Simulation summary

Within r2SCAN meta-GGA, SiP2O7 (C2/c, monoclinic) (NM calculation) is found to have a formation energy of -2.50 eV per atom.

Na2OsF7 (P-1) was studied in r2SCAN meta-GGA, where its formation energy equals -2.45 eV per atom.

CaBa2Ge2 (Pnma, orthorhombic) was studied in r2SCAN meta-GGA, where its formation energy equals -0.68 eV per atom.

LaHfO2(AsO4) (C2/c) was studied in r2SCAN+rVV10, where its formation energy equals -3.02 eV per atom.